Crystal  Space group  Method  Result
PSe  C2/m  r2SCAN+rVV10  mean Bader basin volume (P) 21.1 Å³; mean Bader basin volume (Se) 29.2 Å³
Ca₂SbF  Cmce  r2SCAN+rVV10  mean Bader basin volume (Ca) 14.4 Å³; mean Bader basin volume (Sb) 54.1 Å³; mean Bader basin volume (F) 16.2 Å³
Y₃IrAl₃SnSi  P6̄  DFT (r2SCAN)  mean Bader basin volume (Y) 15.8 Å³; mean Bader basin volume (Ir) 38.0 Å³; mean Bader basin volume (Al) 11.1 Å³; mean Bader basin volume (Sn) 35.0 Å³; mean Bader basin volume (Si) 30.8 Å³
La2Rh5Cu2Sb  P4/mbm  DFT (r2SCAN)  mean Bader basin volume (La) 18.8 Å³; mean Bader basin volume (Rh) 18.3 Å³; mean Bader basin volume (Cu) 11.7 Å³; mean Bader basin volume (Sb) 20.7 Å³
SrMgCu2Si2  P-3m1  DFT (r2SCAN)  mean Bader basin volume (Sr) 19.4 Å³; mean Bader basin volume (Mg) 5.4 Å³; mean Bader basin volume (Cu) 18.0 Å³; mean Bader basin volume (Si) 24.3 Å³
C₁₈H₈N₄Se₂Te₂  P1̄  r2SCAN+rVV10  mean Bader basin volume (C) 10.3 Å³; mean Bader basin volume (H) 5.9 Å³; mean Bader basin volume (N) 21.5 Å³; mean Bader basin volume (Te) 32.8 Å³; mean Bader basin volume (Se) 28.8 Å³
Ag₃TeSe  R32  DFT (r2SCAN)  mean Bader basin volume (Ag) 20.0 Å³; mean Bader basin volume (Te) 31.4 Å³; mean Bader basin volume (Se) 26.8 Å³
C18H14BrN  P1  r2SCAN+rVV10  mean Bader basin volume (C) 10.9 Å³; mean Bader basin volume (H) 6.4 Å³; mean Bader basin volume (N) 23.3 Å³; mean Bader basin volume (Br) 38.3 Å³
Ba₃Sr₃Ag₄  Amm2  DFT (r2SCAN)  mean Bader basin volume (Ba) 34.4 Å³; mean Bader basin volume (Sr) 33.1 Å³; mean Bader basin volume (Ag) 43.3 Å³
C₃₀H₂₄CoN₈O₁₀  P1̄  r2SCAN+rVV10  mean Bader basin volume (Co) 7.4 Å³; mean Bader basin volume (C) 9.3 Å³; mean Bader basin volume (O) 15.8 Å³; mean Bader basin volume (N) 13.7 Å³; mean Bader basin volume (H) 4.8 Å³
AgBi2NpO8  P-1  DFT (r2SCAN)  mean Bader basin volume (Ag) 16.8 Å³; mean Bader basin volume (Bi) 18.3 Å³; mean Bader basin volume (Np) 13.6 Å³; mean Bader basin volume (O) 14.0 Å³
V₅O₉  P1  r2SCAN+U  mean Bader basin volume (V) 7.4 Å³; mean Bader basin volume (O) 11.7 Å³
Ti₄Co₅Zn  P4/mmm  DFT (r2SCAN)  mean Bader basin volume (Ti) 9.7 Å³; mean Bader basin volume (Co) 15.7 Å³; mean Bader basin volume (Zn) 12.3 Å³
Mn₅Si₃  I4/mcm  DFT (r2SCAN)  mean Bader basin volume (Mn) 11.2 Å³; mean Bader basin volume (Si) 15.0 Å³
Sc₄Co₂Ga₅  P2/m  DFT (r2SCAN)  mean Bader basin volume (Sc) 11.3 Å³; mean Bader basin volume (Co) 17.4 Å³; mean Bader basin volume (Ga) 21.8 Å³
K5PaSe5  C2/m  r2SCAN+rVV10  mean Bader basin volume (K) 22.3 Å³; mean Bader basin volume (Pa) 21.1 Å³; mean Bader basin volume (Se) 43.6 Å³
La₃Ni₇Al₂  R3̄m  DFT (r2SCAN)  mean Bader basin volume (La) 20.2 Å³; mean Bader basin volume (Ni) 16.4 Å³; mean Bader basin volume (Al) 8.2 Å³
Cu2Zn5Ga12  C2/m  DFT (r2SCAN)  mean Bader basin volume (Cu) 14.0 Å³; mean Bader basin volume (Zn) 16.2 Å³; mean Bader basin volume (Ga) 18.1 Å³
Sc₄Ru₇Si₆  Im3̄m  DFT (r2SCAN)  mean Bader basin volume (Sc) 9.9 Å³; mean Bader basin volume (Ru) 17.8 Å³; mean Bader basin volume (Si) 15.1 Å³
HgPo  Fm-3m  r2SCAN+rVV10  mean Bader basin volume (Hg) 26.3 Å³; mean Bader basin volume (Po) 33.4 Å³
CsKUS₃  C2/c  r2SCAN+rVV10  mean Bader basin volume (Cs) 40.8 Å³; mean Bader basin volume (K) 22.4 Å³; mean Bader basin volume (U) 23.3 Å³; mean Bader basin volume (S) 38.2 Å³
RhPt₃Cu  P2₁/m  DFT (r2SCAN)  mean Bader basin volume (Rh) 13.7 Å³; mean Bader basin volume (Pt) 16.1 Å³; mean Bader basin volume (Cu) 10.1 Å³
Rb2GaSb2  Pnma  r2SCAN+rVV10  mean Bader basin volume (Rb) 31.1 Å³; mean Bader basin volume (Ga) 25.5 Å³; mean Bader basin volume (Sb) 51.4 Å³
CrNb₂O₆  C2/c  r2SCAN+U  mean Bader basin volume (Cr) 15.4 Å³; mean Bader basin volume (Nb) 9.2 Å³; mean Bader basin volume (O) 14.0 Å³